cubic SrF₂(111)/cubic Ni(111) by r2SCAN+rVV10 (remark: this method missed its lab check) => film's out-of-plane static permittivity 6.39